First-principles data

Calculations on α-molybdenum digermanide(010) surface (5.2 Å film) with PBEsol yield an electronic DOS in a window of about ±0.2 eV centered on the Fermi energy of 0.518 states/eV per atom.
With LDA, we obtain for a two-dimensional (2D) nanosheet of In2TeSe (Pmn2_1) (2 layers) an ionisation energy of 5.4 eV.
Calculations on Hf3TiSi2Ge2 (Fmmm) with PBE yield a formation energy of -0.4 eV atom⁻¹.
With LDA, we obtain for the (100) surface of ramsdellite MnO2 (Pnma) (9.0 Å film) (remark: not the ground state) an electron work function of 6.8 eV. Experimentally, MnO2 (β, P42/mnm) has a work function of 5.38 eV (pyrolytic, high vacuum after heat treatment).
Calculations on HgMg2ZnS2Se2 (Amm2) with PBEsol yield a mixing energy relative to HgZn3S2Se2 and HgMg3S2Se2 in the Amm2 structure of 10.96 meV atom⁻¹.
With PBEsol, we obtain for CsKAgInCl6 (F-43m) an ω_max(Γ) of the simulation cell of 286.6 cm⁻¹.
Calculations on Zn2SeTe(11-20) surface (P3m1) (6.1 Å film) with LDA yield a specific surface energy of 0.4 J m⁻².
With PBEsol, we obtain for a neutral vacancy on the W sublattice (next to 5 S and 1 Se) in a sheet of W3S5Se (27-atom cell) a thickness between the outermost atoms of 3.405 angstrom, a mean outward relaxation of the nearest neighbours around the defect of -0.021 angstrom and a maximum host-atom displacement of 0.373 angstrom.
Calculations on a neutral Ga-on-In antisite in InGaAs2 (P3m1) (36-atom cell, from the pure elements) with MACE-MPA-0 (machine-learned potential) yield a formation enthalpy of -0.2 eV.
With AM05, we obtain for the (001) surface of NaTl (Fd-3m) (11.2 Å film) an electron work function of 2.4 eV.
Calculations on a (10-10) thin film of tantalum(III) nitride (about 8 Å thick, with Nb for the outermost Ta) with PBEsol yield an electron work function of 4.1 eV.
Calculations on a neutral vacancy on the As sublattice in Al2PAs (R3m) (under +4.5% of biaxial strain in the (0001) plane ({111} on the underlying cubic axes), 28-atom cell, from the pure elements) with PBEsol+D3(BJ) (remark: doubtful: it includes the strain energy of another functional's geometry) yield a formation enthalpy of 4.4 eV.
Calculations on SnGe3Te4(010) surface (Cm) (6.3 Å film) with HSE06 yield an ionisation energy of 4.8 eV.
Calculations on B6N3AsP2 (P31m) with PBE yield a mean atomic volume of 9 Å3/atom.
With PBE, we obtain for a neutral W vacancy in Hf2WTiC4 (C2/m) (32-atom cell) a mean outward relaxation of the nearest neighbours around the defect of 0.092 angstrom and a maximum host-atom displacement of 0.123 angstrom.
With PBEsol, we obtain for Hf2CSi(100) surface (Pmn2_1) (8.0 Å film) a specific surface energy of 2.3 J m⁻².